First-principles data

SSc₄Se₃ (R3̄m) by r²SCAN => density 4.72 g/cm³, energy above competing phases 41 meV/atom, cohesive energy 5.22 eV/atom, states at Fermi level 0.55 per eV per atom
KLiS₂Zn (P3m1) by r²SCAN => density 2.81 g/cm³, energy above competing phases 34 meV/atom, cohesive energy 3.24 eV/atom
In₃Sr₅ (I4/mcm) by r2SCAN+rVV10 => density 4.16 g/cm³, energy above competing phases 16 meV/atom, cohesive energy 2.65 eV/atom, states at Fermi level 0.73 per eV per atom
AgLi₂Sb (F4̄3m) by r²SCAN => density 5.59 g/cm³, energy above competing phases -6 meV/atom, cohesive energy 2.65 eV/atom
BiCdO2Cl (P21/m) by r2SCAN+D4 => density 6.91 g/cm³, energy above competing phases -17 meV/atom
BaBi₂Sb (P4₂/mmc) by r²SCAN => density 7.70 g/cm³, energy above competing phases 306 meV/atom, cohesive energy 2.62 eV/atom, states at Fermi level 0.76 per eV per atom
CdI₂O₆ (P2₁) by r²SCAN => density 5.33 g/cm³, cohesive energy 2.87 eV/atom; vs measured: CdI2O6 (phase not stated): density = 6.43 g/cm³ (298 K)
LiScSe₂ (P3m1) by r2SCAN+rVV10 => density 3.93 g/cm³, energy above competing phases 41 meV/atom, cohesive energy 4.61 eV/atom
CaMgO₆Te₂ (P2₁/c) by r²SCAN => density 5.09 g/cm³, cohesive energy 4.51 eV/atom
Fe₃Sc₂Si₅ (P4/mnc) by r²SCAN => density 4.95 g/cm³, energy above competing phases -7 meV/atom, cohesive energy 5.09 eV/atom, states at Fermi level 0.36 per eV per atom; vs measured: density = 4.82 g/cm³
HgTaS2 (R-3m) by r2SCAN+rVV10 => density 8.64 g/cm³, energy above competing phases 54 meV/atom, cohesive energy 4.68 eV/atom, states at Fermi level 0.41 per eV per atom
O₂SSeTh₂ (P4/nmm) by r²SCAN => density 9.06 g/cm³, energy above competing phases 1 meV/atom, cohesive energy 7.13 eV/atom
AlH₄Na (I4̄) by r²SCAN => density 1.01 g/cm³, cohesive energy 2.49 eV/atom; vs measured: AlH4Na (phase not stated): density = 1.28 g/cm³ (experimental density, tetragonal)
Ag₂PdYb₂Zn₄ (P1) by r²SCAN => density 9.64 g/cm³, energy above competing phases 20 meV/atom, cohesive energy 2.59 eV/atom, states at Fermi level 0.71 per eV per atom
BaBi (P4/mmm) by r2SCAN+rVV10 => density 7.64 g/cm³, cohesive energy 3.42 eV/atom, states at Fermi level 0.45 per eV per atom
Br₆Cs₂GaI (C2/c) by r2SCAN+rVV10 => density 4.15 g/cm³, cohesive energy 2.77 eV/atom